First-principles data

crystal & symmetry & functional & lowest optical-branch frequency at the BZ center (negative for an imaginary mode) [cm⁻¹] & phonon-limited basal-plane resistivity at 300 K [micro-ohm cm] & phonon contribution to the c-axis resistivity at 300 K [micro-ohm cm] & electron-phonon coupling strength λ & electron mean free path λ (300 K) [nm] \\
\hline
tetragonal TiTaCN & P4/mmm & PBEsol & 216.7 & 19.12 & 15.00 & 0.809 & 4.539 \\
TiAgIr2 & P4/mmm & PBEsol & 101.3 & 24.94 & 35.06 & 0.392 & 4.623 \\